| Compound | Symmetry | Case | Functional | Remark | Calculated band-gap energy [eV] |
|---|---|---|---|---|---|
| Fe<sub>3</sub>CoPd<sub>2</sub>Ni<sub>6</sub> | #99 | +1% biaxial strain in the (110) plane | HSE06 | - | 0.00 |
| CdH12TeO9 | R3 | on the lattice of MgH12TeO9 | HSE06 | - | 5.87 |
| Ga5Al3Se5S3 | P3m1 | -0.75% uniaxial strain along [1-100] | HSE06+D3 | - | 1.89 |
| MnNF | #31 | at 8 GPa | r²SCAN | doubtful | 0.37 |
| Ba<sub>2</sub>Pb<sub>4</sub>HfO<sub>8</sub> | #139 | at 6 GPa | vdW-DF-cx | - | 0.97 |
| Mg2Hg2SSe3 | R3m | -0.75% uniaxial strain along [1-100] | HSE06 | - | 0.92 |
| Zr<sub>2</sub>NiGeSi | #12 | - | LDA | - | 0.00 |
| WMo3S4Se2Te2 | P3m1 | - | rev-vdW-DF2 | - | 0.00 |
| CsNbS<sub>2</sub> | #187 | - | r²SCANh+SOC | - | 0.75 |
| LaFCl2 | P63/mmc | - | r²SCAN+D3(BJ) | doubtful: two programs disagree under rev-vdW-DF2 | 4.75 |
| C<sub>12</sub>H<sub>12</sub>N<sub>2</sub>Te<sub>2</sub> | #2 | at 4 GPa | HISS | - | 2.01 |
| C3H3N7S3 | P-1 | - | rev-vdW-DF2 | - | 0.67 |